## transition state of the gas-phase protolysis MnCp2 + HI → MnCpI + CpH, sextet path
ωB97X-D3(BJ) results
breaking manganese–carbon bond distance: 2.33 Å
Mayer bond order of the breaking Mn–C bond: 1.16
breaking hydrogen–iodine bond distance: 1.65 Å
Mayer bond order of the breaking H–I bond: 0.83
length of the forming Mn–I bond: 3.04 Å
Mayer bond order between the bond-forming Mn and I atoms: 0.30